First-principles data

Q: What does transition-state theory on r2SCAN+rVV10 (no better than guessing on published processes) give for the initial uptake of Hf(NO3)4 with no inhibitor on clean (110) surface of molybdenum in comparison with amorphous SiO₂ bearing 4.1 OH per square nanometer (precursor pressure at the surface 10 Pa) (remark: this method missed its lab check on sticking probabilities; first steps on ideal surfaces, not a film's selectivity; one patch of a glass that a learned potential made; the limits are for a further step that takes 1 s or no time; the slab has a lower form; this approach missed its lab check on selectivity; uptake on Mo(110) may be too high)?
A: The lower limit of log10 of the uptake rate on Mo(110) over that on SiO2 (150 °C) is 0.0 and the upper limit of log10 of the uptake rate on Mo(110) over that on SiO2 (150 °C) is 1.8.